DFT results

- amorphous InGaZnO4 of low density (4.75 g/cm³), O atom (bonded to 1 In, 1 Ga and 1 Zn; 3.09 Å from the defect) at interstitial H (charge -1; as a hydroxyl; nearest metals Zn at 2.4 Å, In at 2.7 Å, Ga at 3.0 Å, Zn at 3.4 Å and Zn at 4.0 Å): r²SCAN (remark: not checked against measurements; a learned potential made the glass; metals trap two of the electrons, and in HSE06 such forms are almost never as stable as charge +1; includes a lasting rearrangement of the glass; without the cell's charged background, about 0.2 eV higher per unit of positive charge; with the core hole its sign may differ) initial-state contribution to the O 1s binding energy shift from the average over O atoms in the defect-free film 0.14 eV, change in the atom's initial-state O 1s binding energy on introducing the defect -0.12 eV
- amorphous 3:1:1 indium-gallium-zinc oxide, O atom (bonded to 2 In, 1 Ga and 1 Zn; 3.92 Å from the defect) at interstitial H (charge -1; as H on metal; nearest metals In at 1.9 Å, In at 1.9 Å, Ga at 2.7 Å, Zn at 3.0 Å and Zn at 3.0 Å): r²SCAN (remark: not checked against measurements; a learned potential made the glass; usually not the lowest form at this charge; includes a lasting rearrangement of the glass; without the cell's charged background, about 0.2 eV higher per unit of positive charge; with the core hole its sign may differ) initial-state contribution to the O 1s binding energy shift from the average over O atoms in the defect-free film 0.13 eV, change in the atom's initial-state O 1s binding energy on introducing the defect -0.07 eV
- amorphous 2:1:1 indium-gallium-zinc oxide, O atom (bonded to 2 In and 1 Ga; 2.95 Å from the defect) at an O vacancy (charge 0; the missing O was bonded to 2 Ga and 1 Zn; nearest metals Ga at 1.4 Å, Ga at 1.5 Å, Zn at 2.1 Å, Ga at 2.8 Å and Ga at 3.7 Å): r²SCAN (remark: not checked against measurements; a learned potential made the glass; with the core hole its sign may differ) initial-state contribution to the O 1s binding energy shift from the average over O atoms in the defect-free film -0.35 eV, change in the atom's initial-state O 1s binding energy on introducing the defect -0.15 eV
- amorphous 1:3:2 indium-gallium-zinc oxide, O atom (bonded to 2 Ga and 1 Zn; 3.71 Å from the defect) at interstitial H (charge +1; as a hydroxyl; nearest metals Ga at 2.4 Å, In at 2.7 Å, In at 2.7 Å, Ga at 3.0 Å and Zn at 3.3 Å): r²SCAN (remark: not checked against measurements; a learned potential made the glass; without the cell's charged background, about 0.2 eV higher per unit of positive charge; with the core hole its sign may differ) initial-state contribution to the O 1s binding energy shift from the average over O atoms in the defect-free film 0.62 eV, change in the atom's initial-state O 1s binding energy on introducing the defect 0.07 eV
- amorphous 2:1:2 indium-gallium-zinc oxide, O atom (bonded to 1 In and 2 Ga; to 2 In and 2 Ga without the defect; 2.87 Å from the defect) at an O vacancy holding one H (charge +1; as H on metal; the missing O was bonded to 1 In, 1 Ga and 2 Zn; nearest metals Zn at 2.0 Å, Zn at 2.0 Å, Ga at 2.2 Å, In at 2.9 Å and Zn at 3.1 Å): r²SCAN (remark: not checked against measurements; a learned potential made the glass; includes a lasting rearrangement of the glass; without the cell's charged background, about 0.2 eV higher per unit of positive charge; with the core hole its sign may differ) initial-state contribution to the O 1s binding energy shift from the average over O atoms in the defect-free film -0.18 eV, change in the atom's initial-state O 1s binding energy on introducing the defect -0.09 eV
- In2O3 in the amorphous state, O atom (bonded to 3 In; to 4 In without the defect; 3.60 Å from the defect) at interstitial H (charge -1; as H on metal; nearest metals In at 1.8 Å, In at 2.2 Å, In at 2.8 Å, In at 3.4 Å and In at 3.5 Å): r²SCAN (remark: not checked against measurements; a learned potential made the glass; usually not the lowest form at this charge; without the cell's charged background, about 0.2 eV higher per unit of positive charge; with the core hole its sign may differ) initial-state contribution to the O 1s binding energy shift from the average over O atoms in the defect-free film 0.04 eV, change in the atom's initial-state O 1s binding energy on introducing the defect 0.17 eV
- amorphous indium zinc oxide with an atomic In:Zn ratio of 1:1, O atom (bonded to 4 In; 3.59 Å from the defect) at interstitial H (charge -1; as H on metal; nearest metals Zn at 1.7 Å, In at 1.8 Å, Zn at 2.7 Å, Zn at 2.8 Å and Zn at 2.8 Å): r²SCAN (remark: not checked against measurements; a learned potential made the glass; usually not the lowest form at this charge; without the cell's charged background, about 0.2 eV higher per unit of positive charge; with the core hole its sign may differ) initial-state contribution to the O 1s binding energy shift from the average over O atoms in the defect-free film 0.73 eV, change in the atom's initial-state O 1s binding energy on introducing the defect 0.00 eV
- amorphous In-Zn oxide (In:Zn = 1:3), O atom (bonded to 4 Zn; 2.70 Å from the defect) at interstitial H (charge -1; as H on metal; nearest metals Zn at 1.7 Å, Zn at 1.7 Å, Zn at 2.9 Å, In at 2.9 Å and Zn at 3.1 Å): r²SCAN (remark: not checked against measurements; a learned potential made the glass; usually not the lowest form at this charge; without the cell's charged background, about 0.2 eV higher per unit of positive charge; with the core hole its sign may differ) initial-state contribution to the O 1s binding energy shift from the average over O atoms in the defect-free film 0.10 eV, change in the atom's initial-state O 1s binding energy on introducing the defect -0.12 eV
- amorphous indium gallium oxide with an atomic In:Ga ratio of 1:1, O atom (bonded to 1 In and 2 Ga; 3.44 Å from the defect) at interstitial H (charge -1; as a hydroxyl; nearest metals Ga at 2.5 Å, In at 2.7 Å, Ga at 2.8 Å, In at 3.1 Å and Ga at 3.3 Å): r²SCAN (remark: not checked against measurements; a learned potential made the glass; it may ionize in a larger cell; metals trap two of the electrons, and in HSE06 such forms are almost never as stable as charge +1; includes a lasting rearrangement of the glass; without the cell's charged background, about 0.2 eV higher per unit of positive charge; with the core hole its sign may differ) initial-state contribution to the O 1s binding energy shift from the average over O atoms in the defect-free film -0.22 eV, change in the atom's initial-state O 1s binding energy on introducing the defect -0.65 eV
- amorphous In-Ga-Zn oxide (In:Ga:Zn = 1:3:6), O atom (bonded to 1 Ga and 2 Zn; 3.07 Å from the defect) at interstitial H (charge -1; as a hydroxyl; nearest metals Ga at 2.3 Å, Zn at 2.4 Å, Zn at 2.5 Å, Zn at 2.6 Å and Zn at 2.6 Å): r²SCAN (remark: not checked against measurements; a learned potential made the glass; metals trap two of the electrons, and in HSE06 such forms are almost never as stable as charge +1; includes a lasting rearrangement of the glass; without the cell's charged background, about 0.2 eV higher per unit of positive charge; with the core hole its sign may differ) initial-state contribution to the O 1s binding energy shift from the average over O atoms in the defect-free film -0.01 eV, change in the atom's initial-state O 1s binding energy on introducing the defect -0.17 eV
- amorphous In-Ga-Zn oxide (In:Ga:Zn = 1:1:4), O atom (bonded to 1 In, 1 Ga and 1 Zn; 3.15 Å from the defect) at interstitial H (charge -1; as a hydroxyl; nearest metals Ga at 2.4 Å, Zn at 2.5 Å, Zn at 2.6 Å, Ga at 2.8 Å and Ga at 3.0 Å): r²SCAN (remark: not checked against measurements; a learned potential made the glass; it may ionize in a larger cell; metals trap two of the electrons, and in HSE06 such forms are almost never as stable as charge +1; without the cell's charged background, about 0.2 eV higher per unit of positive charge; with the core hole its sign may differ) initial-state contribution to the O 1s binding energy shift from the average over O atoms in the defect-free film -0.18 eV, change in the atom's initial-state O 1s binding energy on introducing the defect 0.03 eV
- amorphous 4:2:3 indium-gallium-zinc oxide, O atom (bonded to 2 In and 2 Ga; 2.90 Å from the defect) at interstitial H (charge +1; as a hydroxyl; nearest metals Zn at 2.2 Å, Zn at 2.6 Å, In at 2.6 Å, In at 2.7 Å and In at 2.8 Å): r²SCAN (remark: not checked against measurements; a learned potential made the glass; without the cell's charged background, about 0.2 eV higher per unit of positive charge; with the core hole its sign may differ) initial-state contribution to the O 1s binding energy shift from the average over O atoms in the defect-free film -0.11 eV, change in the atom's initial-state O 1s binding energy on introducing the defect -0.02 eV
- amorphous indium gallium oxide with an atomic In:Ga ratio of 1:2, O atom (bonded to 2 In and 2 Ga; 2.61 Å from the defect) at an O vacancy (charge 0; the missing O was bonded to 1 In and 3 Ga; nearest metals In at 1.8 Å, Ga at 1.9 Å, Ga at 2.3 Å, Ga at 2.3 Å and Ga at 3.2 Å): r²SCAN (remark: not checked against measurements; a learned potential made the glass; with the core hole its sign may differ) initial-state contribution to the O 1s binding energy shift from the average over O atoms in the defect-free film 0.55 eV, change in the atom's initial-state O 1s binding energy on introducing the defect 0.29 eV
- amorphous 3:1:2 indium-gallium-zinc oxide, O atom (bonded to 2 In and 2 Zn; 3.59 Å from the defect) at an O vacancy (charge +2; the missing O was bonded to 2 In and 2 Zn; nearest metals Zn at 2.1 Å, In at 2.4 Å, In at 2.5 Å, Zn at 2.5 Å and In at 3.2 Å): r²SCAN (remark: not checked against measurements; a learned potential made the glass; without the cell's charged background, about 0.2 eV higher per unit of positive charge; with the core hole its sign may differ) initial-state contribution to the O 1s binding energy shift from the average over O atoms in the defect-free film 0.34 eV, change in the atom's initial-state O 1s binding energy on introducing the defect -0.17 eV
- amorphous 1:4:1 indium-gallium-zinc oxide, O atom (neighbours Ga at 1.85 Å (which has 4 O), Ga at 1.86 Å (4 O), Ga at 1.97 Å (5 O)), sample 2, generated by quenching, no defect introduced: r²SCAN (remark: not checked against measurements; a learned potential made the glass) initial-state contribution to the O 1s binding energy shift from the average over O atoms in the defect-free film 0.11 eV
- amorphous 10:1:1 indium-gallium-zinc oxide, O atom (bonded to 4 In; 3.61 Å from the defect) at interstitial H (charge -1; as H on metal; nearest metals In at 1.8 Å, In at 1.9 Å, Ga at 3.1 Å, Ga at 3.3 Å and In at 3.3 Å): r²SCAN (remark: not checked against measurements; a learned potential made the glass; usually not the lowest form at this charge; includes a lasting rearrangement of the glass; without the cell's charged background, about 0.2 eV higher per unit of positive charge; with the core hole its sign may differ) initial-state contribution to the O 1s binding energy shift from the average over O atoms in the defect-free film -0.01 eV, change in the atom's initial-state O 1s binding energy on introducing the defect -0.11 eV
- amorphous 5:1:3 indium-gallium-zinc oxide, O atom (bonded to 2 In, 1 Ga and 1 Zn; 3.87 Å from the defect) at interstitial H (charge +1; as a hydroxyl; nearest metals Zn at 2.3 Å, In at 2.6 Å, In at 2.7 Å, In at 2.7 Å and Zn at 3.0 Å): r²SCAN (remark: not checked against measurements; a learned potential made the glass; without the cell's charged background, about 0.2 eV higher per unit of positive charge; with the core hole its sign may differ) initial-state contribution to the O 1s binding energy shift from the average over O atoms in the defect-free film 1.22 eV, change in the atom's initial-state O 1s binding energy on introducing the defect 0.05 eV
- amorphous indium gallium oxide with an atomic In:Ga ratio of 2:1, O atom (bonded to 2 In and 1 Ga; to 3 In and 1 Ga without the defect; 2.71 Å from the defect) at an O vacancy (charge 0; the missing O was bonded to 1 In and 2 Ga; nearest metals Ga at 2.0 Å, In at 2.1 Å, Ga at 2.3 Å, In at 2.4 Å and In at 3.2 Å): r²SCAN (remark: not checked against measurements; a learned potential made the glass; with the core hole its sign may differ) initial-state contribution to the O 1s binding energy shift from the average over O atoms in the defect-free film -0.09 eV, change in the atom's initial-state O 1s binding energy on introducing the defect -0.29 eV
- amorphous 4:1:1 indium-gallium-zinc oxide, O atom (bonded to 3 In; to 4 In without the defect; 3.24 Å from the defect) at an O vacancy holding one H (charge -1; as H on metal; the missing O was bonded to 2 In and 1 Ga; nearest metals In at 1.7 Å, In at 1.8 Å, In at 2.1 Å, In at 3.0 Å and In at 3.6 Å): r²SCAN (remark: not checked against measurements; a learned potential made the glass; it may ionize in a larger cell; metals trap two of the electrons, and in HSE06 such forms are almost never as stable as charge +1; without the cell's charged background, about 0.2 eV higher per unit of positive charge; with the core hole its sign may differ) initial-state contribution to the O 1s binding energy shift from the average over O atoms in the defect-free film -0.46 eV, change in the atom's initial-state O 1s binding energy on introducing the defect -0.19 eV